Simulation summary

* monoclinic Ga₃PAsSb(010) (Cm), 8.2 Å thin film: PBE0@PBE calculated smallest direct gap 2.445 eV
* rhombohedral InScZnO₄(112̄0) (R3m), 5.1 Å thin film: DFT-PBEsol electron affinity 3.7 eV